Calculated properties

1. MgRhIrSi [F-43m], 193Ir Mössbauer spectrum: r2SCAN Ir isomer shift relative to Ir metal -0.65 mm/s, quadrupolar splitting for Ir 0.00 mm/s
2. SrIrCuGe₂ [No. 119], Ir-193 Mossbauer data: r2SCAN Ir isomer shift relative to Ir metal -0.02 mm/s